First-principles data

GGA-PBEsol run on trigonal NiCuAl₃ (P3m1, #156) finished: formation enthalpy = -0.43 eV atom⁻¹
GGA-PBEsol run on Zr3TiO8 (I-42m) finished: formation enthalpy = -3.43 eV atom⁻¹
PET-MAD-S 1.6 (machine-learned potential) run on La4N3F3 (P2/m) finished: formation enthalpy = -2.78 eV atom⁻¹
LDA run on rhombohedral Sc₂SeTe₂ (R-3m, #166) (remark: doubtful: it includes the strain energy of another functional's geometry) finished: formation enthalpy = -1.36 eV atom⁻¹
LDA run on orthorhombic FeNiB₂ (Pmn2₁, #31) finished: formation enthalpy = -0.46 eV atom⁻¹
r²SCAN run on trigonal ordered Sn₀.₅Si₀.₅O₂ (P321, #150) finished: formation enthalpy = -2.20 eV atom⁻¹
GGA-PBEsol run on tetragonal FeCoNiAl (P4mm, #99) finished: formation enthalpy = -0.28 eV atom⁻¹
GGA-PBEsol run on monoclinic Ga₃Sc₂AlP₃N₃ (Cm, #8) finished: formation enthalpy = -0.86 eV atom⁻¹